{"compound": "interstitial O at the (101)[010] symmetric tilt grain boundary in θ-CuAl2", "system": "4.34 solute atoms per nm²", "method": "r2SCAN", "remark": "a lower structure of the clean boundary exists", "shortest O-Al distance [Å]": 1.81, "expansion normal to the boundary, relative to the clean one [Å]": 0.02}